Computed values

We ran SevenNet-0 (machine-learned potential) on BaCa2InO4F (space group I4/mcm) and found that its minimum optical phonon frequency ω_min at the Γ point (imaginary modes negative) is 50.54 cm⁻¹.
We ran PBEsol on Rb₃Cl₂Br (space group P3̄m1, #164) (keeping the K₃Cl₂Br lattice) and found that its minimum optical phonon frequency ω_min at the Γ point (imaginary modes negative) is 68.02 cm⁻¹, its average ε∞ is 2.646, its directionally averaged long-wavelength refractive index is 1.627 and its ne − no is -0.002.
When MnGaSi (space group Pnma, #62) is calculated with PBEsol, the minimum optical phonon frequency ω_min at the Γ point (imaginary modes negative) is 139.1 cm⁻¹.
When MoNi₃ (space group Pm3̄n, #223) is calculated with EAM (force field), the minimum optical phonon frequency ω_min at the Γ point (imaginary modes negative) is 75.36 cm⁻¹.